First-principles data

r²SCAN run on rhombohedral Li2InBiCl6 (R-3) finished: formation energy = -1.48 eV per atom